| formula | symmetry | case | method | remark | specific surface energy [J/m²] |
|---|---|---|---|---|---|
| Ir$_{8}$Ta (301) | #139 | - | r2SCAN | - | 2.59 |
| NO$_{3}$TaTi$_{3}$ (010) | #38 | - | r2SCAN | - | 2.09 |
| Ba7V4O17 | R-3m | (11-26) surface | r2SCAN | perhaps lowered by a distortion | 0.53 |
| InMg$_{6}$Se$_{7}$Te$_{7}$Zn$_{7}$ (101) | #1 | - | r2SCAN | may be polar | 0.49 |
| AcAl$_{3}$ (10$\bar{1}$1) | #194 | - | r2SCAN | - | 1.12 |
| Cs$_{2}$Hg$_{2}$I$_{4}$Br$_{2}$·H$_{2}$O (102) | #7 | - | r2SCAN+rVV10 | - | 0.19 |
| CsScAu2Sb2 | P63/mmc | (0001) surface | r2SCAN | - | 0.32 |
| Ca$_{9}$O$_{18}$Si$_{4}$ (101) | #14 | - | r2SCAN | - | 1.10 |
| ZnBeS2 | I-42d | (110) surface | r2SCAN+rVV10 | - | 0.76 |
| N$_{4}$Ta$_{3}$V (11$\bar{2}$0) | #187 | - | r2SCAN | - | 3.10 |
| ScAlN2 | P3m1 | (10-11) surface | r2SCAN | may be polar | 2.12 |
| MnP-type PdSi | Pnma | (111) surface | r2SCAN | - | 1.28 |
| Au$_{5}$Bi$_{6}$ReSb$_{6}$ (10$\bar{1}$0) | #147 | - | r2SCAN | perhaps lowered by a distortion | 0.50 |
| Cu$_{3}$Li (112) | #139 | - | r2SCAN | - | 1.22 |
| Ti5NbC4 | C2/m | (101) surface | r2SCAN | - | 2.17 |
| ZrNb6Al5 | P6/mmm | (0001) surface | r2SCAN | - | 2.15 |